| compound | system | theory | remark | isotropic ⁶⁹Ga hyperfine coupling a [MHz] | axial ⁶⁹Ga hyperfine coupling b (A∥ = a + 2b) [MHz] |
|---|---|---|---|---|---|
| monoclinic Ga$_{2}$O$_{3}$ | complex formed by an O vacancy and Ca on the Ga site, charge +2, spin 1/2, on the Ga site with 4 O at a mean 1.84 Å and the O site with 3 Ga at a mean 1.91 Å, about C1 symmetry, nucleus: Ga with 4 O at 1.81 to 1.90 Å, 1.9 Å from the atom with the most spin | r2SCAN on HSE06 geometries | the isotropic part lacks core polarization; in a test radical the isotropic part was over 25% off the all-electron value | -73.4 | -1.42 |
| wurtzite GaN | complex formed by Be at an interstitial site and Li on the Ga site, charge +1, spin 1/2, about Cs symmetry, nucleus: Ga with 4 N at 1.93 to 1.95 Å, 1.95 Å from the atom with the most spin, mean of 2 alike | r2SCAN on HSE06 geometries | the isotropic part lacks core polarization; in a test radical the isotropic part was over 25% off the all-electron value | -99.0 | 2.12 |